Simulation summary

crystal  space group  system  theory  remark  result
HfO2  Pca21  W on Hf's site, net spin 1 μB at charge -3 and 0 μB at charge -4  HSE06 + one-dimensional multiphonon theory  the repulsion is overstated; such values missed their lab check badly, and real capture can be far faster  σn(T = 300 K) for direct multiphonon capture of an electron at a defect of charge -3 2.2e-20 cm²; σn(T = 150 K) for direct multiphonon capture of an electron at a defect of charge -3 4e-22 cm²; σn(T = 450 K) for direct multiphonon capture of an electron at a defect of charge -3 1.5e-19 cm²; electron capture coefficient Cn at room temperature by direct multiphonon capture, initial charge state -3 1.8e-13 cm³/s; thermal activation energy of σn near 300 K, electron capture at q = -3 0.13 eV
4H-SiC  P63mc  Sc on Si's site next to a vacancy of C, on the hexagonal site of C and the quasi-cubic site of Si, net spin 0 μB at charge +1 and 1 μB at charge 0  DD-r2SCAN + one-dimensional multiphonon theory with HSE06 coupling  other routes probably dominate; such values missed their lab check badly, and real capture can be far faster  direct nonradiative multiphonon hole capture cross section at room temperature, initial charge state 0 8.1e-21 cm²
c-Si  -  pair made of the nitrogen interstitial and the oxygen interstitial, net spin 0 μB at charge +1 and 1 μB at charge 0  DD-r2SCAN + one-dimensional multiphonon theory with HSE06 coupling  one charge is never the lowest (negative U); one vibration describes it poorly; the carrier changes its orbital on the way; such values missed their lab check badly, and real capture can be far faster  direct nonradiative multiphonon hole capture cross section at room temperature, initial charge state 0 5.7e-17 cm²
wurtzite GaN  -  pair made of magnesium incorporated on the gallium sublattice and a nitrogen vacancy defect, net spin 0 μB at charge +2 and 1 μB at charge +1  r2SCAN + one-dimensional multiphonon theory with HSE06 coupling  one charge is never the lowest (negative U); from an extrapolated curve; other routes probably dominate; such values missed their lab check badly, and real capture can be far faster  σn(T = 300 K) for direct multiphonon capture of an electron at a defect of charge +2 3.9e-17 cm²
β-Ga2O3  C2/m  S on O's site next to a vacancy of Ga, on the Ga site with 4 O neighbours at a mean 1.84 Å and the O site with 3 Ga neighbours at a mean 1.87 Å, net spin 1 μB at charge +2 and 0 μB at charge +1, in a metastable form at charge +1  r2SCAN + one-dimensional multiphonon theory with HSE06 coupling  it has rearranged away from the named sites; one charge is never the lowest (negative U); the same atoms are lower as another defect; the host also self-traps holes; from an extrapolated curve; the repulsion is overstated; such values missed their lab check badly, and real capture can be far faster  direct nonradiative multiphonon hole capture cross section at room temperature, initial charge state +1 7.2e-21 cm²
sapphire (Al2O3)  -  germanium incorporated on the aluminum sublattice, net spin 0 μB at charge -1 and 1 μB at charge -2  HISS + one-dimensional multiphonon theory with HSE06 coupling  one charge is never the lowest (negative U); other routes probably dominate; such values missed their lab check badly, and real capture can be far faster  σn(T = 300 K) for direct multiphonon capture of an electron at a defect of charge -1 1.5e-21 cm²